Relaxed structures from a DFT study of a regular Al atom (as a self-trapping site) near the interface of amorphous Al2O3 on amorphous InGaZn4O7

They can include metastable forms and reference structures, such as a clean host or a free molecule. Learned potentials proposed many of the starting structures, and made any amorphous part.

A periodic cell (Al52Ga11In11O155Zn44, charge -1, net moment 1 μB), relaxed in r2SCAN:
273
Lattice="11 0 0 0 11 0 0 0 25.5228" pbc="T T T"
Al 3.61 1.35 0.042
Zn 3.55 4.391 0.052
Zn 0.547 1.331 0.227
O 5.499 3.883 0.161
O 8.552 7.75 0.166
Al 10.67 4.573 0.349
Zn 2.216 6.982 0.408
Zn 5.074 8.628 0.388
Ga 6.629 0.495 0.517
Zn 10.5 7.896 0.461
O 6.995 9.725 0.581
In 7.549 5.803 0.677
O 3.192 8.849 0.791
Zn 8.605 2.292 1.438
O 2.981 5.598 1.44
O 5.993 7.196 1.426
O 3.943 1.863 1.697
O 10.409 1.54 1.833
O 6.859 1.359 2.12
O 7.738 3.971 2.058
O 10.845 4.461 2.134
O 0.87 7.593 2.084
In 7.739 8.442 2.131
In 5.681 3.189 2.288
Zn 4.454 6.508 2.397
O 8.667 6.575 2.541
Zn 1.348 5.677 2.601
Zn 2.36 8.894 2.652
Zn 10.724 10.887 2.818
O 9.541 9.345 2.967
O 1.674 10.677 3.022
Ga 3.047 0.95 3.062
Zn 0.325 2.767 3.175
O 4.861 4.87 3.339
Zn 10.5 7.678 3.542
In 8.931 4.806 3.639
O 3.795 7.905 3.628
O 6.956 9.579 3.666
O 2.155 2.43 3.803
O 4.413 10.971 3.807
Zn 6.327 0.613 3.853
O 5.474 2.492 4.404
Zn 5.249 8.974 4.45
O 1.94 5.465 4.462
Ga 8.657 10.011 4.622
O 10.185 3.352 4.708
In 3.412 3.841 4.706
O 10.292 0.158 4.801
Zn 5.737 5.765 4.841
O 0.946 8.386 4.84
O 9.945 6.323 5.028
Zn 2.613 7.286 5.09
O 7.561 5.019 5.277
Zn 1.034 10.334 5.253
O 7.677 0.442 5.359
O 6.366 7.401 5.572
Zn 4.34 0.594 5.673
In 0.362 4.819 5.771
O 8.928 8.659 5.85
Zn 9.451 1.6 5.899
Ga 8.143 6.866 5.917
O 4.665 4.673 6.111
O 2.488 0.284 6.157
In 6.469 3.255 6.183
O 5.044 9.783 6.22
In 10.784 7.97 6.603
O 1.876 3.595 6.661
O 3.295 7.727 6.837
Zn 6.654 10.806 6.914
Zn 1.548 1.67 7.009
O 5.435 1.475 7.06
O 8.223 2.481 7.144
Zn 5.386 8.155 7.241
O 0.599 6.189 7.44
O 0.832 9.543 7.418
Zn 2.919 9.632 7.355
O 10.738 1.5 7.587
O 8.734 6.862 7.743
Zn 4.699 5.127 7.99
O 6.267 4.043 8.227
Zn 2.375 6.811 8.231
O 6.772 9.616 8.428
Zn 9.726 2.889 8.524
Ga 2.003 3.849 8.524
O 5.61 6.768 8.548
Zn 4.258 1.201 8.574
Zn 0.083 10.853 8.618
Zn 7.012 2.339 8.775
Zn 7.32 5.631 8.841
O 2.595 2.137 8.912
Zn 10.264 5.734 8.931
O 3.882 10.315 8.928
In 8.373 8.504 9.13
O 3.14 5.135 9.152
O 0.423 4.019 9.42
O 8.815 4.482 9.351
O 9.546 10.143 9.682
O 5.708 1.402 9.94
O 2.385 7.734 9.867
O 8.585 2.049 10.066
Zn 5.717 10.235 10.068
O 10.449 7.152 10.252
O 1.183 10.979 10.251
O 7.544 7.094 10.43
Zn 5.542 7.294 10.4
In 2.863 9.623 10.676
Ga 8.582 0.376 10.804
In 2.158 1.712 10.98
Ga 8.443 3.689 11.093
Ga 1.092 7.269 11.053
Zn 3.482 5.124 11.211
O 4.779 8.855 11.255
O 7.195 10.372 11.346
Ga 5.432 2.483 11.386
O 6.623 3.911 11.355
Zn 0.422 4.413 11.369
Zn 10.805 9.989 11.387
O 3.733 3.204 11.571
Zn 8.995 6.957 11.727
O 3.485 0.324 11.823
O 9.619 4.949 11.845
O 4.95 6.15 11.95
O 1.201 8.819 12.044
O 1.713 5.781 12.058
O 9.791 0.421 12.182
O 0.734 2.674 12.166
O 9.403 8.648 12.658
Zn 6.486 5.317 12.762
O 8.466 2.649 12.884
Zn 4.737 7.853 12.976
Zn 7.747 9.586 13.013
O 5.645 1.627 13.13
Ga 10.19 1.983 13.117
Al 4.124 0.546 13.42
O 8.007 6.236 13.617
Zn 0.022 8.594 13.682
Zn 9.674 5.291 13.79
O 3.015 7.54 13.881
Zn 4.3 3.284 13.998
Al 2.006 6.081 14.013
Ga 7.115 2.433 14.105
Zn 1.571 2.7 14.142
O 6.339 8.325 14.107
O 2.721 4.441 14.232
O 0.227 6.682 14.236
O 3.195 1.676 14.298
O 6.182 4.08 14.323
O 4.229 9.995 14.335
O 0.198 1.26 14.423
O 10.541 3.747 14.395
O 7.215 10.634 14.605
O 1.242 9.634 14.834
Al 2.862 8.93 14.939
Al 7.572 7.318 14.968
Al 5.789 9.763 15.249
Al 0.37 0.006 15.553
O 7.796 1.894 15.76
O 9.033 7.835 15.851
Al 8.13 0.187 15.972
Al 5.891 4.777 16.042
O 4.349 5.702 16.006
O 1.832 6.02 15.999
O 9.717 10.429 15.958
O 4.584 3.254 16.139
Al 10.757 3.782 16.113
Al 2.971 4.433 16.137
Al 0.195 6.715 16.059
O 6.828 6.373 16.237
O 1.492 3.261 16.26
O 5.322 0.167 16.551
O 10.102 5.428 16.594
O 3.184 8.428 16.59
O 6.347 8.902 16.702
O 7.389 4.156 16.972
Al 9.73 8.972 16.969
O 0.907 0.534 17.063
Al 4.827 1.791 17.087
O 0.331 8.2 17.069
O 9.847 2.865 17.241
Al 3.493 6.494 17.397
Al 1.612 2.002 17.528
Al 7.953 2.537 17.519
Al 8.526 5.388 17.524
O 7.731 0.016 17.72
Al 6.407 7.463 17.796
Al 1.923 8.663 17.829
O 3.281 1.539 17.936
O 3.066 4.724 17.929
Al 6.07 10.252 17.976
O 6.155 2.335 18.193
O 5.008 6.564 18.434
O 7.767 6.609 18.575
O 2.41 7.202 18.624
O 9.473 9.433 18.67
O 2.214 10.042 18.844
O 1.085 2.939 18.926
O 8.771 1.906 19.093
Al 10.185 3.079 19.098
O 9.156 4.581 19.081
O 5.977 8.826 19.081
Al 8.929 0.143 19.237
O 5.082 0.136 19.331
Al 3.323 0.353 19.256
Al 2.5 4.186 19.485
Al 5.729 3.091 19.711
O 6.441 4.686 20.045
O 3.931 3.097 20.1
O 1.121 5.298 20.065
Al 8.174 5.623 20.148
Al 5.179 5.927 20.074
O 0.722 8.414 20.149
Al 9.995 8.502 20.064
O 10.666 0.259 20.261
Al 2.014 6.963 20.334
Al 1.173 10.148 20.427
O 9.338 6.987 20.466
O 3.557 5.573 20.631
Al 5.033 8.638 20.57
O 7.747 10.805 20.555
O 2.439 0.423 20.797
Al 6.097 0.341 20.872
O 10.513 3.036 20.938
O 3.302 8.332 20.979
O 5.901 2.068 21.143
O 5.848 7.15 21.185
Al 0.554 4.367 21.423
O 9.509 9.186 21.642
Al 10.73 1.436 21.668
O 5.291 9.977 21.665
Al 4.252 2.626 21.844
O 2.172 3.761 22.036
O 8.355 5.545 22.02
O 1.822 6.64 22.141
Al 9.02 7.293 22.191
Al 8.397 10.482 22.228
O 0.939 10.068 22.365
O 9.222 1.129 22.523
Al 3.272 5.329 22.509
Al 2.338 0.318 22.592
O 3.956 1.142 22.768
O 4.704 4.081 22.805
Al 2.966 8.063 22.756
O 1.056 1.62 22.925
O 6.826 0.321 22.989
O 10.77 4.814 22.961
O 7.622 7.939 23.003
Al 5.967 7.212 23.085
O 4.203 6.82 23.156
Al 8.938 4.58 23.343
O 10.429 7.49 23.272
O 7.537 3.374 23.392
Al 10.607 9.305 23.385
Al 5.059 10.555 23.392
O 3.248 9.838 23.487
Al 7.888 1.657 23.557
Al 0.813 6.354 23.669
Al 1.634 3.261 23.774
O 8.954 9.945 23.895
Al 6.024 4.213 24.002
O 2.264 5.083 24.084
O 5.743 8.86 24.098
O 6.53 5.873 24.202
O 1.936 7.855 24.237
Al 7.691 8.884 24.561
O 3.019 2.737 24.748
Al 2.11 9.565 25.018
O 5.037 0.408 25.081
O 0.387 3.155 25.104
O 9.062 4.727 25.122
O 0.287 9.525 25.092
O 8.001 1.471 25.28
O 0.327 6.141 25.428
O 2.163 0.325 25.473

A periodic cell (Al52Ga11In11O155Zn44, charge -1, net moment 1 μB), relaxed in HSE06:
273
Lattice="11 0 0 0 11 0 0 0 25.5228" pbc="T T T"
Al 3.613 1.344 0.019
Zn 3.56 4.388 0.04
O 5.504 3.877 0.149
Zn 0.553 1.347 0.191
O 8.558 7.759 0.159
Al 10.681 4.584 0.326
Zn 2.213 6.987 0.386
Zn 10.507 7.902 0.439
Zn 5.082 8.629 0.367
Ga 6.633 0.493 0.496
O 6.998 9.725 0.561
In 7.564 5.814 0.67
O 3.193 8.853 0.763
Zn 8.607 2.284 1.419
O 2.991 5.612 1.416
O 5.997 7.203 1.406
O 3.951 1.851 1.675
O 10.425 1.543 1.808
O 7.753 3.969 2.042
O 6.859 1.355 2.095
O 10.867 4.469 2.103
O 0.875 7.595 2.081
In 7.744 8.443 2.109
In 5.706 3.193 2.271
Zn 4.46 6.514 2.384
O 8.625 6.562 2.521
Zn 1.365 5.679 2.583
Zn 2.377 8.9 2.617
Zn 10.714 10.891 2.788
O 9.544 9.339 2.945
Ga 3.06 0.966 3.049
O 1.684 10.684 3.025
Zn 0.326 2.785 3.157
O 4.862 4.869 3.313
Zn 10.517 7.696 3.546
In 8.924 4.812 3.629
O 3.801 7.915 3.619
O 6.97 9.583 3.632
O 4.408 0.009 3.832
O 2.173 2.443 3.789
Zn 6.322 0.645 3.856
O 5.55 2.531 4.365
Zn 5.291 8.952 4.437
O 1.949 5.469 4.455
Ga 8.653 10.005 4.598
O 10.189 3.375 4.686
In 3.422 3.858 4.671
O 10.284 0.155 4.772
Zn 5.761 5.72 4.831
O 0.943 8.396 4.86
O 9.948 6.325 5.001
Zn 2.617 7.304 5.084
Zn 1.045 10.347 5.16
O 7.685 0.428 5.35
O 7.58 5.011 5.28
O 6.359 7.375 5.548
Zn 4.277 0.495 5.718
In 0.368 4.827 5.75
O 8.929 8.647 5.815
Zn 9.433 1.577 5.904
Ga 8.138 6.863 5.898
O 4.659 4.65 6.094
O 2.423 0.233 6.2
In 6.457 3.23 6.183
O 5.096 9.754 6.2
In 10.766 7.965 6.593
O 1.841 3.593 6.673
O 3.261 7.732 6.852
Zn 6.646 10.818 6.91
O 5.385 1.467 7.031
Zn 1.524 1.674 7.018
O 8.192 2.452 7.151
Zn 5.325 8.124 7.21
O 0.569 6.184 7.424
Zn 2.792 9.602 7.439
O 0.772 9.466 7.525
O 10.712 1.477 7.595
O 8.717 6.886 7.73
Zn 4.696 5.127 7.978
O 6.264 4.048 8.207
Zn 2.331 6.803 8.246
Zn 9.704 2.873 8.532
Ga 1.985 3.843 8.53
O 5.61 6.773 8.541
O 6.782 9.687 8.465
Zn 4.242 1.193 8.577
Zn 0.047 10.843 8.646
Zn 6.999 2.361 8.799
Zn 7.324 5.636 8.819
O 2.573 2.133 8.921
Zn 10.264 5.729 8.946
O 3.849 10.311 8.931
O 3.131 5.128 9.134
In 8.335 8.518 9.098
O 0.416 4.02 9.436
O 8.803 4.478 9.357
O 9.514 10.122 9.709
O 5.686 1.417 9.944
O 2.4 7.727 9.887
O 8.573 2.047 10.085
Zn 5.715 10.255 10.098
O 10.482 7.113 10.287
O 1.179 10.972 10.267
O 7.553 7.119 10.415
Zn 5.545 7.295 10.4
In 2.858 9.623 10.687
Ga 8.573 0.373 10.82
In 2.151 1.7 10.986
Ga 8.436 3.686 11.105
Ga 1.117 7.259 11.08
Zn 3.486 5.115 11.22
O 4.774 8.857 11.252
Ga 5.416 2.475 11.406
O 6.622 3.89 11.383
Zn 0.413 4.409 11.39
Zn 10.792 9.962 11.386
O 7.171 10.426 11.401
O 3.72 3.193 11.553
Zn 9.002 6.966 11.715
O 3.478 0.322 11.835
O 9.605 4.938 11.86
O 4.958 6.152 11.95
O 1.723 5.77 12.079
O 1.206 8.815 12.053
O 9.799 0.415 12.176
O 0.732 2.66 12.169
O 9.409 8.648 12.671
Zn 6.481 5.307 12.783
O 8.477 2.641 12.912
Zn 4.735 7.858 12.977
Zn 7.755 9.591 13.03
Ga 10.194 1.96 13.114
O 5.63 1.637 13.154
Al 4.112 0.547 13.432
O 8.001 6.24 13.632
Zn 0.034 8.589 13.696
Zn 9.671 5.296 13.803
O 3.018 7.544 13.899
Al 2.018 6.08 14.038
Ga 7.12 2.427 14.122
Zn 4.303 3.265 14.053
O 6.339 8.335 14.113
Zn 1.558 2.712 14.155
O 3.177 1.673 14.299
O 6.185 4.071 14.346
O 2.732 4.442 14.255
O 0.242 6.687 14.259
O 0.179 1.27 14.446
O 10.571 3.773 14.413
O 4.226 10.001 14.353
O 7.219 10.638 14.627
O 1.244 9.647 14.851
Al 7.562 7.322 14.98
Al 2.859 8.935 14.955
Al 5.791 9.768 15.258
Al 0.37 0.016 15.571
O 7.797 1.891 15.781
O 9.016 7.844 15.865
Al 8.127 0.185 15.995
O 4.348 5.692 16.023
O 1.843 6.019 16.018
O 9.718 10.434 15.976
Al 10.774 3.798 16.126
Al 5.895 4.779 16.056
Al 0.213 6.715 16.075
O 4.59 3.247 16.163
Al 2.977 4.431 16.157
O 6.805 6.381 16.237
O 1.5 3.267 16.279
O 5.33 0.171 16.565
O 10.114 5.441 16.613
O 3.176 8.425 16.6
O 6.336 8.902 16.708
O 7.399 4.167 16.976
Al 9.728 8.972 16.974
O 0.91 0.551 17.074
Al 4.84 1.788 17.115
O 0.329 8.201 17.074
O 9.851 2.896 17.251
Al 3.49 6.491 17.404
Al 1.622 2.009 17.543
Al 7.964 2.551 17.524
Al 8.546 5.379 17.545
O 7.732 10.998 17.734
Al 6.406 7.458 17.794
Al 1.919 8.659 17.838
O 3.288 1.536 17.95
O 3.071 4.725 17.944
Al 6.074 10.245 17.982
O 6.169 2.345 18.207
O 5.004 6.572 18.441
O 7.765 6.599 18.571
O 2.404 7.197 18.627
O 9.485 9.435 18.674
O 2.214 10.039 18.846
O 1.09 2.945 18.937
O 8.789 1.898 19.078
Al 10.192 3.08 19.102
O 9.156 4.579 19.101
O 5.984 8.823 19.084
Al 8.934 0.139 19.237
O 5.086 0.134 19.331
Al 3.328 0.342 19.257
Al 2.508 4.189 19.498
Al 5.733 3.098 19.72
O 3.94 3.103 20.107
O 6.44 4.693 20.05
O 1.127 5.297 20.07
Al 5.18 5.932 20.074
Al 10.002 8.509 20.067
Al 8.169 5.632 20.151
O 0.727 8.416 20.15
O 10.669 0.257 20.261
Al 2.023 6.959 20.334
Al 1.174 10.15 20.427
O 9.324 7.003 20.461
O 3.562 5.573 20.632
Al 5.043 8.637 20.568
O 7.755 10.81 20.555
O 2.442 0.419 20.792
Al 6.105 0.343 20.871
O 10.518 3.031 20.938
O 3.315 8.325 20.972
O 5.903 2.069 21.143
O 5.854 7.151 21.186
Al 0.56 4.362 21.419
O 9.516 9.192 21.642
Al 10.739 1.43 21.665
O 5.296 9.979 21.656
Al 4.257 2.628 21.845
O 2.179 3.762 22.028
O 8.365 5.551 22.015
O 1.833 6.64 22.133
Al 9.023 7.297 22.185
Al 8.405 10.489 22.224
O 0.938 10.081 22.36
O 9.23 1.13 22.52
Al 3.277 5.329 22.503
Al 2.341 0.322 22.585
Al 2.98 8.059 22.744
O 3.956 1.143 22.762
O 4.71 4.078 22.808
O 1.063 1.624 22.915
O 10.774 4.82 22.949
O 6.833 0.324 22.973
O 7.629 7.936 23
Al 5.974 7.21 23.08
O 4.212 6.816 23.151
Al 8.944 4.59 23.337
O 10.437 7.492 23.256
O 7.549 3.38 23.387
Al 10.611 9.304 23.369
Al 5.062 10.553 23.379
Al 7.891 1.661 23.541
O 3.253 9.837 23.467
Al 0.819 6.355 23.649
Al 1.641 3.269 23.76
O 8.958 9.946 23.886
Al 6.035 4.215 23.998
O 2.269 5.085 24.071
O 5.748 8.861 24.079
O 6.54 5.872 24.2
O 1.942 7.859 24.212
Al 7.696 8.886 24.55
O 3.011 2.736 24.745
Al 2.113 9.566 24.989
O 5.041 0.404 25.064
O 0.386 3.167 25.076
O 9.071 4.743 25.111
O 0.294 9.523 25.071
O 7.999 1.47 25.26
O 2.165 0.324 25.446
O 0.336 6.152 25.408
